Computed values

BaSrAl2 in Cmcm, (100) surface, 9.0 Å film by mBEEF (remark: doubtful: it includes the strain energy of another functional's geometry) → surface energy 0.67 J/m²
tetragonal Ru1 Zn4 in I4/m, tetragonal, (110) surface plane, slab thickness = 17.7 Å by MACE-MPA-0 (machine-learned potential) → surface energy 0.93 J/m²
cubic Cu1 S4 Se4 Zr4 in F-43m, cubic, (001) surface plane, slab thickness = 5.2 Å by r²SCAN → surface energy 0.52 J/m²
MgAg2GeS4 in I-4, (100) surface, 14.1 Å film by vdW-DF3-opt2 (remark: doubtful: it includes the strain energy of another functional's geometry) → surface energy 0.70 J/m²
tetragonal Ag1 Au1 Ge2 La1 in I-4m2, tetragonal, (100) surface plane, slab thickness = 6.5 Å by PET-MAD-S 1.6 (machine-learned potential) → surface energy 1.13 J/m²
trigonal Ga2 Mn1 Ni3 in P-3m1, trigonal, (11-20) surface plane, slab thickness = 8.1 Å by vdW-DF2 (remark: doubtful: it includes the strain energy of another functional's geometry) → surface energy 0.84 J/m²
orthorhombic La2 Mg1 in Cmcm, orthorhombic, (001) surface plane, slab thickness = 14.3 Å by r²SCAN (remark: doubtful: the cells may differ in a second way, such as a distortion that only some of them made, so their differences needn't come from the stated change) → surface energy 0.79 J/m²
tetragonal Mg1 Mn1 Sc2 in P4/mmm, tetragonal, (110) surface plane, slab thickness = 8.9 Å by HSE06 (remark: doubtful: it includes the strain energy of another functional's geometry) → surface energy 0.79 J/m²
triclinic Br3 K1 in P-1, triclinic, (010) surface plane, slab thickness = 12.3 Å by PBEsol → surface energy 0.06 J/m²
tetragonal Ag5 Hf1 Mg4 in P4/mmm, tetragonal, (101) surface plane, slab thickness = 12.5 Å by SevenNet-l3i5 (machine-learned potential) → surface energy 0.92 J/m²
triclinic Mg1 O3 Ti1 in P-1, triclinic, (100) surface plane, slab thickness = 20.1 Å by PBEsol → surface energy 0.83 J/m²
tetragonal Hf1 Mg1 Pt2 Sr1 in I-4m2, tetragonal, (100) surface plane, slab thickness = 6.5 Å by TM (remark: doubtful: it includes the strain energy of another functional's geometry) → surface energy 1.35 J/m²
orthorhombic Mo6 Nb5 Ti1 in Immm, orthorhombic, (001) surface plane, slab thickness = 13.5 Å by PET-MAD-S 1.6 (machine-learned potential) → surface energy 2.58 J/m²
cubic Hf1 Ir1 Pd1 Sc1 in F-43m, cubic, (110) surface plane, slab thickness = 4.6 Å by HISS+SOC (remark: doubtful: it includes the strain energy of another functional's geometry) → surface energy 1.57 J/m²
Ru2CoAg in P3m1, (11-20) surface, 4.0 Å film by MACE-MPA-0 (machine-learned potential) → surface energy 1.99 J/m²
monoclinic N6 Ti1 Y5 in C2/m, monoclinic, (010) surface plane, slab thickness = 5.0 Å by PET-MAD-S 1.6 (machine-learned potential) → surface energy 2.37 J/m²